[r2SCAN+rVV10] ordered Rb0.5Li0.5AuS [Cmme]: net magnetization = 0.00 μB per atom